DFT results

We ran r²SCAN+rVV10 with HSE06 band edges on P63/mmc Nb4AlC3(0001) on P63mc MgTe(11-20) (remark: this method failed a lab check: a barrier's change between two metals on one substrate) and found that its electron barrier is 0.856 eV and its hole barrier is 2.26 eV. We ran r²SCAN+rVV10 with HSE06 band edges on Ta2O5(100) with a TiN(001) overlayer and found that its electron barrier is 0.433 eV. When the Au(110)/Gd2Ti2O7(110) interface is calculated with r²SCAN+rVV10 with HSE06 band edges (remark: this method failed a lab check: a barrier's change between two metals on one substrate; 4f levels left out), the electron barrier is 1.49 eV and the hole barrier is 3.00 eV. We ran r²SCAN+rVV10 with HSE06 band edges on monolayer GaTe in contact with W(111) (remark: the sheet didn't stay whole; this method failed a lab check: a barrier's change between two contacts, against spectra) and found that its electron barrier is 1.09 eV and its hole barrier is 1.03 eV.